Simulation summary

With PBEsol at r²SCAN's lattice, we obtain for P on C's site in 4H-SiC (P63mc) (4H polytype, charge +1, C3v symmetry) a mean separation of the defect's phosphorus atom from 4 neighbouring silicon atoms of 2.150 Å.